{"formula": "Sn-substituted HfO2 (monoclinic, P21/c) with a Sn cation fraction of 6.25%", "case": "coherent with the (001) plane of the polar phase at 0% biaxial strain, in its own most stable orientation, one SQS supercell (Hf30Sn2O64)", "xc": "HSE06 on r2SCAN+rVV10 geometries", "remark": "not checked against measurements", "highest filled level relative to the polar Pca21 film's (aligned at the anions) [eV]": -0.04, "lowest empty level relative to the polar Pca21 film's (aligned at the anions) [eV]": -0.15}
{"formula": "Y:HfO2 in the antipolar Pbca phase, 6.25 cation% Y, with compensating V_O on 1.56% of O sites", "case": "coherent with the (001) plane of the polar phase at -1% biaxial strain, in its own most stable orientation, one SQS supercell (Hf30Y2O63)", "xc": "HSE06 on r2SCAN+rVV10 geometries", "remark": "not checked against measurements", "highest filled level relative to the polar Pca21 film's (aligned at the anions) [eV]": -0.14, "lowest empty level relative to the polar Pca21 film's (aligned at the anions) [eV]": 0.45}
{"formula": "polar o-HfO2 with 6.25% of the cations replaced by Mg and 3.12% of the O sites left vacant as compensation", "case": "coherent with the (111) plane of the polar phase at -2% biaxial strain, in its own most stable orientation, one SQS supercell (Hf30Mg2O62)", "xc": "HSE06 on r2SCAN+rVV10 geometries", "remark": "not checked against measurements", "highest filled level relative to the polar Pca21 film's (aligned at the anions) [eV]": 0.00, "lowest empty level relative to the polar Pca21 film's (aligned at the anions) [eV]": 0.00}
{"formula": "polar Pca2₁ phase of Hf0.5Zr0.5O2 with 12.5 cat.% Ce", "case": "coherent with the (111) plane of the polar phase at -2% biaxial strain, in its own most stable orientation, one SQS supercell (Hf14Zr14Ce4O64)", "xc": "HSE06 on r2SCAN+rVV10 geometries", "remark": "not checked against measurements", "highest filled level relative to the polar Pca21 film's (aligned at the anions) [eV]": 0.00, "lowest empty level relative to the polar Pca21 film's (aligned at the anions) [eV]": 0.00}